Calculated properties

We ran RPBE on a dangling bond on an In atom bonded to two As and one O, close to the interface of In-terminated InAs(001) with HfO2 (0.3 Å into the InAs from interface 1, the upper cation-terminated (001) face of InAs against HfO2, total charge 0, reaction: In• + NH3 → In-NH2 + H) (remark: one path at one site in one model; the released atom ends up bonded, not free; not checked against measurements) and found that its ETS − EFS is 0.80 eV.
When the reaction As (adatom) + Si (top layer) → As (top layer) + Si (adatom) (an adatom's exchange into the top layer) on clean Si(001)-2×1, strained by +1.5% in its plane (2.44 nm² cell) is calculated with rev-vdW-DF2//r2SCAN+rVV10 (remark: not checked against measurements; a bare dimer is flat rather than buckled in some state; a structure isn't fully relaxed; its electronic state is in doubt; on this stretched face a flat dimer may be lower; the path was followed in a higher electronic state), the reverse barrier (largest rise from a minimum to a saddle) is 1.55 eV.
We ran RPBE on a near-interface Ga dangling bond backed by three N, SiO2 on the polar faces of GaN (0.7 Å into the GaN from interface 1, the Ga face, (0001), of GaN against SiO2, total charge 0, reaction: Ga• + HCl → Ga-Cl + H) (remark: one path at one site in one model; the released atom ends up bonded, not free; an end point may not be fully relaxed; the climb out of an intermediate well exceeds this barrier; more than one step, with one saddle converged; not checked against measurements) and found that its ETS − EFS is 0.05 eV.
We ran RPBE on a Si dangling bond (backed by three O) near the interface of SiO2 on Si0.75Ge0.25(110) strained to Si (4.3 Å into the amorphous SiO2 from interface 2, total charge 0, reaction: Si-H + NH3 → Si-NH2 + H2) (remark: one path at one site in one model; an end point may not be fully relaxed; may include a change elsewhere in the stack; more than one step, with one saddle converged; the path dips below its end; not checked against measurements) and found that its ETS − EFS is 1.35 eV.
When the etch step (*Si)SiF3 + H2O(g) → *SiH + SiF3(OH)(g) (H2O breaking the last Si-Si back bond; once the site has reacted with 2 F2) on Si(110), with one F on each top Si atom (1.25 nm² cell) is calculated with r2SCAN+rVV10 (remark: this method missed its lab check on barriers; may include the relief of strain in an etched pit), the Ea,rev (from adsorbed products) is 3.18 eV.
We ran HISS on the Si dangling bond with one Ge and two O back-bonds close to the interface between a SiO2 overlayer and Ge(001) (1.1 Å into the amorphous SiO2 from interface 2, total charge +1, reaction: Si-H → bare Si + H in a nearby bond) (remark: one path at one site in one model; a route with other bond changes is lower; the climb out of an intermediate well exceeds this barrier; more than one step, with one saddle converged; the same calculation in HSE06 missed its lab check) and found that its ETS − EFS is 0.34 eV.
When a Si dangling bond (backed by three Si) near the interface of Si2N2O on Si(001) (1.0 Å into the Si from interface 2, total charge 0, reaction: Si• + H2O → Si-OH + H) is calculated with r2SCAN+rVV10 (remark: one path at one site in one model; the bonds that change differ from those named; the released atom ends up bonded, not free; not checked against measurements), the ETS − EFS is 1.22 eV.
We ran r2SCAN+rVV10 on the reaction Si2H6(g) → SiH3* + SiH3* (dissociative adsorption) at the two atoms of one dimer (bare As and bare As) on clean AlAs(001) in its c(4×4)-β reconstruction (dimer at the middle position of its block, surface cell of 1.28 nm²) (remark: this method missed its lab check on barriers; other bonds change too) and found that its Ea (reverse) is 0.89 eV.
When a regular Si-Si bond near the interface of SiO2 on relaxed Si0.25Ge0.75(001) (0.7 Å into the Si0.25Ge0.75 from interface 2, total charge 0, reaction: Si-Si + H2O → Si-OH + H-Si) is calculated with RPBE (remark: one path at one site in one model; the bonds that change differ from those named; not checked against measurements), the ETS − EFS is 1.36 eV.
When the reaction B(C2H5)3(g) → B(C2H5)2* + C2H5* (dissociative adsorption; B(C2H5)2 goes to the In adatom and C2H5 to the In rest atom) at an adatom and the nearest rest atom (bare In and bare In) on clean InN(0001)-(2×2) with In adatoms (lateral cell area of 1.30 nm²) is calculated with rev-vdW-DF2//r2SCAN+rVV10 (remark: r2SCAN+rVV10 missed its lab check on barriers; the path was followed in a higher electronic state), the energy barrier of the reverse step is 0.29 eV.
We ran r2SCAN+rVV10 on the etch step *GaCl2 + HCl(g) → *GaCl2-Cl + H (on 1 N), where Cl is shared with Ga and Ga (HCl splitting its H-Cl bond) on (0001) surface of GaN with an Cl : top-Ga ratio of 3 : 4 (A = 1.05 nm² per surface cell) (remark: not checked against measurements; a higher saddle may lie on the way; a lower path may exist; the polar slab has an unscreened field; the saddle covers only a later part of the step; the saddle covers only part of the step) and found that its Eb,rev is 1.05 eV.
When the reaction OH* + EtSH → SEt* + H2O (surface group's replacement) on hydroxylated wurtzite ZnO(0001), with 5.6 bridging OH per nm² (1.08 nm² cell) is calculated with ωB97M-V//r2SCAN+rVV10 (remark: not checked against measurements; a higher saddle may lie on the way; the polar slab has an unscreened field; the product isn't quite the equation's; the saddle covers only a later part of the step; the saddle covers only part of the step), the Ea,rev (from adsorbed products) is 0.03 eV.
We ran r2SCAN+rVV10 on the reaction WF6 → WF5* + F* (dissociative adsorption) on pristine Al(111) surface (lateral cell area of 1.10 nm²) (remark: this method missed its lab check on barriers; a higher saddle may lie on the way; the saddle covers only a later part of the step; the saddle covers only part of the step) and found that its energy barrier of the reverse step is 0.17 eV.
When the reaction Zr-O-H* + SiH3(NiPr2) → Zr-O-SiH3* + HNiPr2 (next cycle's ligand exchange; following O-H* + ZrCl4 → O-ZrCl3* + HCl and then O-ZrCl3* + H2O → O-ZrCl2(OH)* + HCl and then O-ZrCl2(OH)* + H2O → O-ZrCl(OH)2* + HCl and then O-ZrCl(OH)2* + H2O → O-Zr(OH)3* + HCl; the grafted Zr is bonded to one O and one OH of the surface) on SiO2(101) (α-cristobalite, 4.9 single silanols/nm²) (lateral cell size 1.63 nm²) is calculated with HSE06-D3(BJ)//r2SCAN+rVV10 (remark: r2SCAN+rVV10 missed its lab check on barriers; a higher saddle may lie on the way; the by-product is still bonded), the activation barrier for the reverse reaction, starting from the adsorbed products is 0.58 eV and the overall barrier for reaction and desorption, taken as the largest uphill energy difference from any earlier to any later state is 0.66 eV.
When near-interface N vacancy in Al2O3/GaN(0001) (6.1 Å into the GaN from interface 2, the N face, (000-1), of GaN against Al2O3, total charge +2, reaction: H in the N vacancy → the vacancy + H on a nearby anion) is calculated with HISS (remark: one path at one site in one model; the products have a lower arrangement; not checked against measurements), the ETS − EFS is 1.08 eV and the ΔE = E_final − E_initial is 1.57 eV.
When a regular Hf-O bond near the interface of HfO2 on Si(001) (1.7 Å into the amorphous HfO2 from interface 1, the upper (001) face of Si against HfO2, total charge 0, reaction: among the atoms of Hf-O + H2O, a step that breaks Si-O, Hf-O and O-H and forms Si-O, Si-O and O-H) is calculated with HSE (remark: one path at one site in one model; a more direct path may be much lower; the climb out of an intermediate well exceeds this barrier; more than one step, with one saddle converged; not checked against measurements), the ETS − EFS is 0.09 eV.
We ran RPBE//r2SCAN+rVV10 on the etch step *MoO2 + *O → MoO3(g) (the Mo is an adatom, and takes O from the terrace) on Mo(110) with its terrace covered by 3.6 O per nm² (A = 1.12 nm² per surface cell) (remark: not checked against measurements; a lower path may exist; its electronic state is in doubt) and found that its reverse activation barrier relative to the adsorbed products is 0.31 eV.
We ran ωB97M-V//r2SCAN+rVV10 on the ligand transfer F* + Sn(acac)2 → acac* + SnF(acac), which hands acac to a top Sc atom (originally bonded to 5 F) on ScF3(100) surface at its five-coordinated site (A = 1.62 nm² per surface cell) (remark: r2SCAN+rVV10 missed its lab check on barriers; a higher saddle may lie on the way; a lower path may exist; the saddle covers only a later part of the step; the saddle covers only part of the step) and found that its reverse activation barrier relative to the adsorbed products is 0.36 eV.
We ran r2SCAN+rVV10 on the reaction GeCl3* + H* → GeCl2* + HCl(g) (elimination from an adsorbed fragment; the group's Cl leaves with the other site's H) at neighbouring atoms of two dimers in one row (Ge-GeCl3 and Ge-H) on otherwise H-covered Si(001)-2×1 (2.36 nm² cell) (remark: not checked against measurements; the path's product lies well above the lowest) and found that its activation barrier for the reverse reaction, starting from the adsorbed products is 0.07 eV.
We ran r2SCAN+rVV10 on the reaction NH3(g) → NH2* + H* (dissociative adsorption) at the two atoms of one dimer (bare As and bare As) on GaAs (001) (clean, c(4x4) beta reconstruction) (mid-block dimer, 1.28 nm² periodic cell) (remark: this method missed its lab check on barriers; other bonds change too) and found that its energy barrier of the reverse step is 0.52 eV.
When the etch step *TiCl2 + *O + HF(g) + H2O(g) → *TiCl2-F + *O-H + H2O(g), where F is shared with Ti (HF splitting its H-F bond over TiCl2 and O, with H2O as the proton's relay) on chlorinated rutile TiO2(110) surface with 2.6 terminal and 2.6 bridging Cl atoms per nm² (site containing one Ti center with initial ligands O (1.83, 1.84, 1.96, 2.01 Å) and Cl (2.47, 2.50 Å), 1.15 nm² slab cell) is calculated with rev-vdW-DF2//r2SCAN+rVV10 (remark: not checked against measurements; a barrierless path may exist; a higher saddle may lie on the way; includes the strain of a crowded layer; other bonds change too; sensitive to the slab's thickness; the barrier may be largely the molecule's release from another site; the product isn't quite the equation's; the saddle covers only a later part of the step; the saddle covers only part of the step), the reverse activation barrier relative to the adsorbed products is 0.19 eV.
When the reaction PH2C(CH3)3(g) → PH2* + C(CH3)3* (dissociative adsorption; PH2 goes to the Ge rest atom and C(CH3)3 to the Ge adatom) at an adatom and the nearest rest atom (bare Ge and bare Ge) on clean Ge(111)-2×2 with adatoms (1.66 nm² cell) is calculated with rev-vdW-DF2//r2SCAN+rVV10 (remark: r2SCAN+rVV10 missed its lab check on barriers; other bonds change too), the energy barrier of the reverse step is 1.61 eV.
We ran ωB97M-V//r2SCAN+rVV10 on the etch step (*N)2(*NH)Si(NH2) + HF(g) → (*N)(*NH)SiF(NH2) + *NH (HF breaking the Si-N back bond (to *N)) on β-Si3N4(0001) with surface densities of 6.0 NH2/nm² and 6.0 NH/nm² (A = 1.50 nm² per surface cell) (remark: r2SCAN+rVV10 missed its lab check on barriers; a higher saddle may lie on the way) and found that its Eb,rev is 1.17 eV.
When a Ge3≡Ge• dangling bond near the GeO2/Ge(111) interface (1.0 Å into the Ge from interface 1, total charge 0, reaction: Ge• + H2 → Ge-H + H) is calculated with LC-ωPBE (remark: one path at one site in one model; the released atom ends up bonded, not free; may include a change elsewhere in the stack; not checked against measurements), the ETS − EFS is 1.62 eV.
When a vacant O site near the interface of orthorhombic-phase Hf0.5Zr0.5O2(100) on amorphous SiO2 (1.8 Å into the amorphous SiO2 from interface 1, total charge 0, reaction: Si-Si + HF → Si-F + H-Si) is calculated with r2SCAN+rVV10 (remark: one path at one site in one model; an end point may not be fully relaxed; may include a change elsewhere in the stack; the path dips below its end; the products have a lower arrangement; not checked against measurements), the ETS − EFS is 1.71 eV and the ΔE = E_final − E_initial is -0.04 eV.
We ran r2SCAN+rVV10 on the etch step *OH + *OH → *O + H2O(g) (H2O forming from OH and a neighbouring OH; once the site has reacted with 2 HBr) on hexagonal La2O3(0001) with no adsorbates (1.20 nm² slab model) (remark: not checked against measurements; the initial surface may have a lower form; the product is barely a minimum) and found that its Ea,rev (from adsorbed products) is 0.01 eV.
We ran rev-vdW-DF2//r2SCAN+rVV10 on the etch step *Ga + *AsH2 + HF(g) → *Ga-F + AsH3(g) (HF turning AsH2 into AsH3, with its F going to Ga; once the site has reacted with 2 HF) on (110) face of In0.5Ga0.5As with no preadsorbed species (1.46 nm² slab model) (remark: not checked against measurements; a higher saddle may lie on the way; the alloy is an ordered stand-in; the saddle covers only a later part of the step; the saddle covers only part of the step) and found that its Ea,rev (from adsorbed products) is 0.10 eV.
We ran HISS on an O vacancy near the interface of amorphous HfO2 on single-layer WS2 (3.2 Å into the amorphous HfO2 from interface 1, total charge 0, reaction: among the atoms of the O vacancy + H2, a step that breaks Hf-H and forms Hf-H) (remark: one path at one site in one model; a more direct path may be much lower; a doubtful saddle; no saddle lies above both ends; not checked against measurements) and found that its ETS − EFS is 1.47 eV.
We ran HSE on a regular O atom near the interface of SiO2 on the polar faces of 4H-SiC (0.9 Å into the amorphous SiO2 from interface 1, the Si face, (0001), of 4H-SiC against SiO2, total charge +1, reaction: H in a bond of the channel → H on the interface's O) (remark: one path at one site in one model; not checked against measurements) and found that its ETS − EFS is 1.17 eV.
When the reaction O-H* + SiCl4 → O-SiCl3* + HCl (first ligand exchange) on hydroxylated C-type (bixbyite) In2O3(111) with 3.4 bridging OH per nm² (lateral cell size 1.78 nm²) is calculated with rev-vdW-DF2//r2SCAN+rVV10 (remark: r2SCAN+rVV10 missed its lab check on barriers; a barrierless path may exist; a higher saddle may lie on the way; the saddle covers only a later part of the step; the saddle covers only part of the step), the activation barrier for the reverse reaction, starting from the adsorbed products is 0.01 eV.
When the reaction RuCp2 → C10H9Ru* + H* (dissociative adsorption) on Ir(111) + 0.25 ML O (fcc hollow, 2×2 supercell) (lateral cell area of 1.02 nm²) is calculated with RPBE//r2SCAN+rVV10 (remark: r2SCAN+rVV10 missed its lab check on barriers; a higher saddle may lie on the way; the saddle covers only a later part of the step; the saddle covers only part of the step), the energy barrier of the reverse step is -0.04 eV.
When the etch step *TaCl2 + *Cl → TaCl3(g) (the Ta is an adatom, and takes Cl from the terrace) on Ta(110) with 0.8 Cl per nm² on its terrace (1.23 nm² cell) is calculated with r2SCAN+rVV10 (remark: not checked against measurements; a higher saddle may lie on the way; a structure isn't fully relaxed; its electronic state is in doubt; the saddle may be that of another motion), the reverse activation barrier relative to the adsorbed products is 0.21 eV.